Computed values

| compound | space group | case | theory | remark | surface formation energy [J/m²] |
|---|---|---|---|---|---|
| Al2NiTi(110) | P4/mmm, tetragonal | film 6.0 angstroms in thickness | DFT (r2SCAN) | doubtful: it includes the strain energy of another functional's geometry | 1.92 |
| Al2CuAg2(010) | Imm2, orthorhombic | film 7.5 angstroms in thickness | hybrid DFT (HSE06) | doubtful: it includes the strain energy of another functional's geometry | 1.17 |